Calculated properties

Within evGW0@r2SCAN, Zn₂SrRb₂Se₂S₂ [Cm, No. 8] is found to have a calculated band gap of 3.5 eV.